Task: estimate the r2SCAN+rVV10 result for a top Ni atom (originally bonded to 5 Cl) carrying 1 OiPr (the surface has 1 Cl fewer) on (10-14) facet of NiCl₂ (surface unit cell of 1.44 nm²).
Answer: Bader charge of the Ni atom 1.15 e, total Bader charge of the ligands -0.56 e, outward displacement of the Ni atom -0.08 Å, length of the Ni atom's shortest bond to the surface 2.30 Å and number of the Ni atom's remaining bonds to the surface 4